Bi at the Σ7 (321)[-111] symmetric tilt grain boundary in bcc Mo, one solute atom per 0.93 nm²
functional: r2SCAN
remark: this method missed its lab check
segregation energy from a substitutional site in bulk Mo (negative if bound) (most stable site): -1.64 eV

Hf-segregated Mo(110)/Ru(0001) coincidence interface, one solute atom per 1.05 nm², matched at 15:16 surface cells, rotated by 24.7°, Ru strained by 3% and 0.9%
functional: r2SCAN
remark: not checked against measurements; an idealized interface, with no sites tried inside the Ru
segregation energy from a substitutional site in bulk Mo (negative if bound) (most stable site): -0.38 eV

In-segregated Mo(110)/TiN(001) coincidence interface, one solute atom per 0.84 nm², matched at 12:10 surface cells, rotated by 26.2°, TiN strained by -1.9% and -4.1%
functional: PBEsol
remark: not checked against measurements; an idealized interface, with no sites tried inside the TiN
segregation energy from a substitutional site in bulk Mo (negative if bound) (most stable site): -0.55 eV

antimony at the coincidence-lattice interface of molybdenum (110) with the (0001) face of β-phase Si₃N₄, one solute atom per 1.05 nm², matched at 15:2 surface cells, rotated by 19.5°, Si3N4 strained by 3.6% and 1.5%
functional: PBEsol
remark: not checked against measurements; an idealized interface, with no sites tried inside the Si3N4
segregation energy from a substitutional site in bulk Mo (negative if bound) (most stable site): -1.32 eV

Cr at the coincidence interface of Mo(110) with bcc Ta(110), one solute atom per 0.63 nm², matched at 9:8 surface cells, rotated by 19.5°, Ta strained by 1.1% and 1.1%
functional: r2SCAN
remark: not checked against measurements; an idealized interface, with no sites tried inside the Ta; an atom of the conductor has entered the other material
segregation energy from a substitutional site in bulk Mo (negative if bound) (most stable site): -0.26 eV